As on Si's site at the Si core of the basal 90° Shockley partial in silicon carbide (SiC) in P63mc, No. 186 (4H polytype, Burgers vector 1/3⟨1-100⟩, line along ⟨11-20⟩, glide plane (0001), core structure: glide set, with the single-period reconstruction, one defect per 12.3 Å of line) was studied in dielectric-dependent r2SCAN hybrid on r2SCAN geometries (remark: the same calculation in r2SCAN missed its lab check in Si), where its defect–dislocation interaction energy at defect charge q = +1, with attraction counted as positive equals 0.89 eV.
Interstitial H at the 30° Shockley partial in carbon (C) in Fd-3m, No. 227 (Burgers vector 1/6⟨112⟩, line along ⟨110⟩, glide plane (111), core structure: glide set, with its core atoms paired along the line, one defect per 10.1 Å of line) was studied in r2SCAN (remark: this method missed its lab check in Si; the core shifts or is rebuilt, so it depends on the defects' spacing), where its defect–dislocation interaction energy at defect charge q = 0, with attraction counted as positive equals 3.13 eV, its defect–dislocation interaction energy at defect charge q = +1, with attraction counted as positive equals 2.54 eV and its defect–dislocation interaction energy at defect charge q = -1, with attraction counted as positive equals 3.86 eV.
Within dielectric-dependent r2SCAN hybrid on r2SCAN geometries, Be on Si's site at the 90° Shockley partial in silicon (Si) in Fd-3m, No. 227 (Burgers vector 1/6⟨112⟩, line along ⟨110⟩, glide plane (111), core structure: glide set, with the single-period reconstruction, one defect per 15.4 Å of line) (remark: the same calculation in r2SCAN missed its lab check; the clean core has a lower form, which was corrected for) is found to have a dislocation binding energy with the Fermi level at the middle of the band gap, positive if attractive, defect charge -2 in the bulk and 0 at the dislocation core of 0.74 eV.
O on P's site at the In core of the 90° Shockley partial in indium phosphide (InP) in F-43m, No. 216 (Burgers vector 1/6⟨112⟩, line along ⟨110⟩, glide plane (111), core structure: glide set, with the double-period reconstruction, one defect per 16.7 Å of line) was studied in HSE06 on r2SCAN geometries (remark: the same calculation in r2SCAN missed its lab check in Si; includes the potential of a charged line, which depends on the cell), where its dislocation binding energy for a Fermi level 0.82 eV above the valence band maximum, positive if attractive equals 1.02 eV and its dislocation binding energy for a Fermi level 1.35 eV above the valence band maximum, positive if attractive equals 0.81 eV.
Within HSE06 on r2SCAN geometries, Be on Al's site at the Al core of the 90° Shockley partial in aluminum arsenide (AlAs) in F-43m, No. 216 (Burgers vector 1/6⟨112⟩, line along ⟨110⟩, glide plane (111), core structure: glide set, with the double-period reconstruction, one defect per 16.1 Å of line) (remark: the same calculation in r2SCAN missed its lab check in Si; includes the potential of a charged line, which depends on the cell) is found to have a dislocation binding energy for a Fermi level 0.94 eV above the valence band maximum, positive if attractive of 1.03 eV and a dislocation binding energy for a Fermi level 1.68 eV above the valence band maximum, positive if attractive of -0.26 eV.
Sn on Zn's site at the threading screw (c-type) dislocation in ZnO in P63mc (Burgers vector [0001], line along [0001], lowest core structure found, one defect per 10.4 Å of line) was studied in r2SCAN (remark: this method missed its lab check in Si; the core shifts or is rebuilt, so it depends on the defects' spacing), where its defect–dislocation interaction energy at defect charge q = +2, with attraction counted as positive equals 1.19 eV.
Within RPBE on PBEsol geometries, interstitial O at the 1/2⟨110⟩ edge dislocation in silver (Ag) in Fm-3m, No. 225 (1/2⟨110⟩(111) slip system, dislocation line along ⟨112⟩, one defect every 9.9 Å along the dislocation) (remark: the same calculation in r2SCAN missed its lab check) is found to have a dislocation binding energy Eb (Eb > 0 means attraction) of 0.33 eV.
As on Ge's site at the Lomer edge dislocation in germanium (Ge) in Fd-3m, No. 227 (Burgers vector 1/2⟨110⟩, line along ⟨110⟩, glide plane (001), core structure: 5/7 ring, one defect per 16.1 Å of line) was studied in HSE06 on r2SCAN geometries (remark: the same calculation in r2SCAN missed its lab check in Si; an electronic state is unsure; the crystal between the cell's cores is strongly sheared), where its defect–dislocation interaction energy at defect charge q = +1, with attraction counted as positive equals 0.47 eV.